Simulation summary

thermal atomic layer deposition of Mo on the (110) face of molybdenum by alternating exposures to bis(η6-toluene)molybdenum(0) and O2, doses: 10 Pa for 2 s then 100 Pa for 10 s, with 5 s purges by a mean-field microkinetic model on r2SCAN+rVV10//rev-vdW-DF2 (worse than guessing on published processes) (remark: this model missed its lab check; depends on steps whose barriers are unknown; the model has no sink for the precursor's carbon, so any that stays limits growth; no sign that the precursor is stable; saturation is unsure, as dense layers rebuild the surface) => maximum deposition temperature within the ALD window, scanned from 50 to 400 °C 400 °C